Calculated properties

6-cation-layer rutile (P42/mnm) TiO<sub>2</sub>(100) slab in vacuum, 2×2 cell, 1 × (O → 2 Cl) on each face, 54 Å² cell | r2SCAN+rVV10 (remark: not checked against measurements) | interlayer separation Δz between cation planes 1 and 2 (plane 1 at the surface, two-face average) 2.277 Å | interlayer separation Δz between cation planes 2 and 3 (plane 1 at the surface, two-face average) 2.335 Å | interlayer separation Δz between cation planes 3 and 4 (plane 1 at the surface, two-face average) 2.283 Å
unsupported (011) nanosheet comprising 8 cationic layers of orthorhombic Pca21-ZrO<sub>2</sub>, polar c axis, 1 NH substituting for O per face in a 38 Å² surface cell | r2SCAN+rVV10 (remark: not checked against measurements; it may have no barrier to the lower form; only metastable) | separation of cation layers 1 and 2 (layer 1 at the face with positive polarization charge) 1.396 Å | separation of cation layers 2 and 3 (layer 1 at the face with positive polarization charge) 2.024 Å | separation of cation layers 3 and 4 (layer 1 at the face with positive polarization charge) 1.728 Å | separation of cation layers 4 and 5 (layer 1 at the face with positive polarization charge) 2.028 Å | separation of cation layers 5 and 6 (layer 1 at the face with positive polarization charge) 1.561 Å | separation of cation layers 6 and 7 (layer 1 at the face with positive polarization charge) 1.949 Å
a free-standing (010) film of 6 cation layers cut from antipolar orthorhombic (Pbca) HfO2, indexed on a 10.0 × 5.2 × 5.0 Å cell, with 2 × (O replaced by 2 F) on each face per 50 Å² cell | r2SCAN+rVV10 (remark: not checked against measurements) | interlayer separation Δz between cation planes 1 and 2 (plane 1 at the surface, two-face average) 2.580 Å | interlayer separation Δz between cation planes 2 and 3 (plane 1 at the surface, two-face average) 2.616 Å | interlayer separation Δz between cation planes 3 and 4 (plane 1 at the surface, two-face average) 2.603 Å
free-standing (001) slab of antipolar orthorhombic (Pbca) Hf<sub>0.5</sub>Zr<sub>0.5</sub>O<sub>2</sub> with 2 cation layers, indices defined for lattice constants 10.0, 5.2, 5.1 Å, hafnium and zirconium occupying alternate planes, nothing adsorbed | r2SCAN+rVV10 (remark: not checked against measurements; the film left that phase as it relaxed, and what it became depends on the search) | interlayer separation Δz between cation planes 1 and 2 (plane 1 at the surface, two-face average) 2.761 Å